Calculated properties

Q: What does HISS give for a Zn vacancy with added 2 H near the interface of amorphous Al2O3 on ZnO(11-20) (located in ZnO, interface 1 at a distance of 2.3 Å) (remark: one site in one model; the same calculation in HSE06 missed its lab check)?
A: The thermodynamic charge transition level ε(+2/0) referenced to the ZnO valence band maximum is 1.25 eV.